{"formula": "MgZn5O6", "sg": "R3", "xc": "PBE", "average electron effective mass [mₑ]": 0.19}
{"formula": "Ti2CrN3", "sg": "P-3m1", "case": "uniaxially strained by +1.5% along [0001]", "xc": "PBE", "lattice parameter a [Å]": 2.989, "c-axis lattice parameter [Å]": 7.289, "volumetric mass density [g/cm³]": 5.588, "mean distance to the closest neighbouring atom [Å]": 2.102, "minimum first-shell coordination distance d_min of Ti [Å]": 2.123, "largest Ti–ligand distance in the first coordination shell [Å]": 2.128}
{"formula": "SnPtTe4", "sg": "P2/m", "xc": "PBE+D3(BJ)", "formation energy per atom [eV per atom]": -0.27}
{"formula": "ScCl3", "case": "isolated sheet", "xc": "PBE", "mean distance to the closest neighbouring atom [Å]": 2.507, "thickness between the outermost atoms [Å]": 2.862, "lattice parameter a [Å]": 6.481, "average distance from the Sc site to its 6 nearest neighbors [Å]": 2.507}